First-principles data

* TaNbAsN (Pmm2): DFT-r2SCAN volume 14 Å3/atom